First-principles data

When Cu₂BeSiSe₂S₂ (Amm2) (periodic 3/3 multilayer) is calculated with DFT-HSE06 (remark: doubtful: the cells may differ in a second way, such as a distortion that only some of them made, so their differences needn't come from the stated change), the calculated band gap is 0.57 eV.